Computed values

Q: What does DFT-PBE give for AgCuTi₂ (110) (space group #99) (8.9 Å slab)?
A: The DOS within ~0.2 eV of E_F is 0.867 states/eV per atom.

Q: What does DFT (r2SCAN) give for Cu₃Ni (112̄0) (space group #166) (6.2 Å slab)?
A: The DOS within ~0.2 eV of E_F is 0.552 states/eV per atom.

Task: estimate the DFT-PBE result for Co₂NiSi₂V (010) (space group #11) (5.3 Å slab).
Answer: DOS within ~0.2 eV of E_F 1.000 states/eV per atom

Q: What does vdW-DF-cx give for Ag₂Au₃In₃Pd₄ (010) (space group #44) (6.3 Å slab) (remark: doubtful)?
A: The DOS within ~0.2 eV of E_F is 0.480 states/eV per atom.

Q: What does DFT-PBEsol give for α-calcium digermanide (101̄0) (10.4 Å slab) (remark: doubtful)?
A: The DOS within ~0.2 eV of E_F is 0.186 states/eV per atom.

Task: estimate the DFT-PBEsol result for ordered Zr₀.₅Ti₀.₅Si (010) (space group #11) (3.7 Å slab).
Answer: DOS within ~0.2 eV of E_F 0.755 states/eV per atom

Q: What does vdW-DF-C09 give for ordered PtGe₀.₅Si₀.₅ (100) (space group #51) (9.8 Å slab)?
A: The DOS within ~0.2 eV of E_F is 0.187 states/eV per atom.

Q: What does DFT (LDA) give for h-Al₂Ti (100) (3.9 Å slab)?
A: The DOS within ~0.2 eV of E_F is 0.812 states/eV per atom.

Q: What does DFT (LDA) give for Bi₂Ni₃Sn₂ (110) (space group #12) (7.7 Å slab)?
A: The DOS within ~0.2 eV of E_F is 0.497 states/eV per atom.

Task: estimate the DFT (LDA) result for the (100) surface of CaBGeP (space group P4/nmm) (10.0 Å film) (remark: doubtful).
Answer: DOS within ~0.2 eV of E_F 0.262 states/eV per atom

Q: What does vdW-DF2 give for Co₂Ni (0001) (space group #164) (18.0 Å slab)?
A: The DOS within ~0.2 eV of E_F is 1.070 states/eV per atom, the spin polarization around the Fermi energy is -72.69 % and the largest atomic spin magnetic moment is 1.697 Bohr magnetons.

Q: What does DFT (LDA) give for AuPdSn₂ (112̄0) (space group #164) (8.4 Å slab)?
A: The DOS within ~0.2 eV of E_F is 0.534 states/eV per atom.

Task: estimate the DFT-PBE result for a film, in (100) orientation, of ordered Ga₀.₂₅Al₀.₇₅ (≈13-Å-thick layer, film plane {211} in the underlying cubic frame, outermost Ga exchanged for Si) (remark: doubtful: the k-mesh, or the interpolation on it, may be too coarse).
Answer: DOS within ~0.2 eV of E_F 0.382 states/eV per atom

Q: What does DFT-PBE give for CrB-type calcium monosilicide (001) (7.8 Å slab)?
A: The DOS within ~0.2 eV of E_F is 0.502 states/eV per atom.

Task: estimate the DFT-PBE result for the (001) surface of Co2Cu3 (space group Immm) (6.1 Å film).
Answer: DOS within ~0.2 eV of E_F 0.814 states/eV per atom, spin polarization around the Fermi energy -59.75 % and largest atomic spin magnetic moment 1.645 Bohr magnetons

Task: estimate the DFT-PBEsol result for CGeSi₂ (100) (space group #31) (5.0 Å slab).
Answer: DOS within ~0.2 eV of E_F 0.444 states/eV per atom

Task: estimate the DFT-PBE result for AgAu (112̄0) (space group #166) (7.3 Å slab).
Answer: DOS within ~0.2 eV of E_F 0.314 states/eV per atom

Task: estimate the DFT (r2SCAN) result for α-bismuth (0001) (11.6 Å slab).
Answer: DOS within ~0.2 eV of E_F 0.107 states/eV per atom

Q: What does DFT (r2SCAN) give for the (110) surface of Al (space group Fm-3m) (11.4 Å film)?
A: The DOS within ~0.2 eV of E_F is 0.433 states/eV per atom.

Task: estimate the DFT-PBEsol result for the (001) surface plane of chromium monosilicide (CrSi) (space group #198) (6.8 Å slab) (remark: doubtful).
Answer: DOS within ~0.2 eV of E_F 0.908 states/eV per atom

Task: estimate the PW91 result for a (0001) film of Mg3Sn (about 13 Å thick, with Cd for the outermost Mg).
Answer: DOS within ~0.2 eV of E_F 0.331 states/eV per atom

Task: estimate the DFT (r2SCAN) result for rock-salt scandium monoselenide (001) (21.6 Å slab).
Answer: DOS within ~0.2 eV of E_F 0.538 states/eV per atom

Q: What does DFT (LDA) give for titanium monosilicide (TiSi) (space group #65)?
A: The DOS within ~0.2 eV of E_F is 0.568 states/eV per atom and the mean magnitude of the group velocity on the Fermi surface is 4.414 10⁵ m/s.

Task: estimate the r2SCAN+SOC result for AuSn₂ (111) (space group #225) (7.7 Å slab).
Answer: DOS within ~0.2 eV of E_F 0.366 states/eV per atom